DFT (LDA) run on SnSiS₂Te₂ [P2₁, No. 4] finished: ΔE_mix vs. P21/c SiSTe and P21/c SnSTe = 3.246 meV per atom